Calculated properties

Mg2LaNbN4 (space group Pmn21)
functional: DFT-HSE06
computed widest DOS gap near the Fermi level E_F: 3.536 eV
computed energy gap between occupied and unoccupied states: 3.536 eV

4H-ZnS
functional: r2SCAN0
computed widest DOS gap near the Fermi level E_F: 4.462 eV
computed energy gap between occupied and unoccupied states: 4.462 eV
observed: band gap 3.85 eV (4H)

CuAlTe2 (space group I-42d), Sn substituting for Cu, 1 in 10
functional: PBEsol+D3
computed widest DOS gap near the Fermi level E_F: 1.109 eV
computed energy gap between occupied and unoccupied states: 0.000 eV
observed: undoped CuAlTe2 (I-42d): band gap 2.06 eV (approximate)

α-AgGaO2 (space group R-3m)
functional: DFT-HSE06
computed widest DOS gap near the Fermi level E_F: 2.042 eV
computed energy gap between occupied and unoccupied states: 2.042 eV
observed: band gap 2.38 eV (α, delafossite)

ordered Ba0.5Ca0.5As (space group P-6m2), substitutional Si impurity at the As site (Si_As), 1/16 substitution
functional: SCAN0
remark: doubtful
computed widest DOS gap near the Fermi level E_F: 0.621 eV
computed energy gap between occupied and unoccupied states: 0.621 eV

Rb2Zn3O4 (space group C2/c), neutral Zn-site vacancy (V_Zn) (site 2 of 2), 36-atom supercell
functional: r2SCAN+D3(BJ)
computed widest DOS gap near the Fermi level E_F: 2.056 eV
computed energy gap between occupied and unoccupied states: 0.000 eV

Sr3AsClBr2 (space group P4/mmm), neutral Cl interstitial, 28-atom cell
functional: DFT-HSE06
computed widest DOS gap near the Fermi level E_F: 2.606 eV
computed energy gap between occupied and unoccupied states: 0.000 eV

SrZrTeO6 (space group P312), neutral Li in an interstitial position (Li_i), 27-atom supercell
functional: DFT-PBEsol
computed widest DOS gap near the Fermi level E_F: 2.503 eV
computed energy gap between occupied and unoccupied states: 0.000 eV

Ga2SSeTe (space group Cm), substitutional P impurity at the S site (P_S), 1/6 substitution
functional: DFT-r2SCAN
computed widest DOS gap near the Fermi level E_F: 1.198 eV
computed energy gap between occupied and unoccupied states: 0.000 eV

RbK2IrH6 (space group Fm-3m), substitutional Sr impurity at the Rb site (Sr_Rb), 1/4 substitution
functional: DFT-HSE06
remark: doubtful: differences from other cells or methods may come from unequal k-meshes, smearings or other settings
computed widest DOS gap near the Fermi level E_F: 3.465 eV
cell spin magnetic moment: 0.000 Bohr magnetons
max. atomic spin moment m_s: 0.000 Bohr magnetons

Rb3MnH5 (space group I4/mcm)
functional: r2SCAN+rVV10
remark: not the ground state
computed widest DOS gap near the Fermi level E_F: 2.510 eV
computed energy gap between occupied and unoccupied states: 2.510 eV

NbCl2BrI (space group Immm), substitutional F impurity at the Cl site (F_Cl), 1/12 substitution
functional: GW (G₀W₀@r2SCAN)
computed widest DOS gap near the Fermi level E_F: 2.256 eV
computed energy gap between occupied and unoccupied states: 2.256 eV

y-Y2Si2O7, substitutional Ge impurity at the O site (Ge_O) (site 3 of 5), 1/28 substitution
functional: DFT-r2SCAN
computed widest DOS gap near the Fermi level E_F: 1.555 eV
computed energy gap between occupied and unoccupied states: 0.807 eV

GeBi4Te7 (space group P-3m1), substitutional Mg impurity at the Bi site (Mg_Bi) (site 1 of 2), 1/12 substitution
functional: mTASK
computed widest DOS gap near the Fermi level E_F: 1.194 eV
computed energy gap between occupied and unoccupied states: 0.000 eV
observed: undoped GeBi4Te7 (P-3m1): band gap 0.21 eV (electrical resistivity)

HgZnSe2 (space group Pmn21), neutral F interstitial, 32-atom cell
functional: MS0
computed widest DOS gap near the Fermi level E_F: 0.315 eV
computed energy gap between occupied and unoccupied states: 0.000 eV

YSc3In2N6 (space group P3m1)
functional: DFT-PBEsol
computed widest DOS gap near the Fermi level E_F: 0.460 eV
computed energy gap between occupied and unoccupied states: 0.460 eV

Ga2AlP2As (space group P3m1), neutral Al-site vacancy (V_Al) (next to 1 As and 3 P), 36-atom supercell
functional: rSCAN
remark: doubtful: the moment doesn't fit the electron count, so bands are partly filled on this k-mesh
computed widest DOS gap near the Fermi level E_F: 0.994 eV
computed energy gap between occupied and unoccupied states: 0.000 eV

ordered W0.75Mo0.25Se1.25Te0.75 (space group P1), neutral Se-on-Te antisite (Se_Te) (next to 3 W), 24-atom supercell
functional: DFT (LDA)
computed widest DOS gap near the Fermi level E_F: 0.890 eV
computed energy gap between occupied and unoccupied states: 0.890 eV

Sn2Bi10Se9O12 (space group Cm), pair in the far arrangement
functional: PBE0-1/3
computed widest DOS gap near the Fermi level E_F: 2.183 eV
computed energy gap between occupied and unoccupied states: 2.183 eV

SeO2 (space group Pmc21)
functional: HSE03
computed widest DOS gap near the Fermi level E_F: 4.496 eV
computed energy gap between occupied and unoccupied states: 4.496 eV

K2Cr3O10 (space group P21/c), neutral O-site vacancy (V_O) (site 9 of 10), 60-atom supercell
functional: TASK
computed widest DOS gap near the Fermi level E_F: 2.307 eV
computed energy gap between occupied and unoccupied states: 2.307 eV

Cd4Hg3Se2Te5 (space group P1), neutral Te-site vacancy (V_Te) (site 5 of 5), 28-atom supercell
functional: rev-vdW-DF2
computed widest DOS gap near the Fermi level E_F: 0.367 eV
computed energy gap between occupied and unoccupied states: 0.367 eV

Cd2GeSe4 (space group I-4)
functional: DFT-HSE06
computed widest DOS gap near the Fermi level E_F: 1.925 eV
computed energy gap between occupied and unoccupied states: 1.925 eV

KAgF4 (space group I4/mcm), substitutional O impurity at the F site (O_F), with 12.5% oxygen
functional: CAM-B3LYP
remark: doubtful
computed widest DOS gap near the Fermi level E_F: 6.339 eV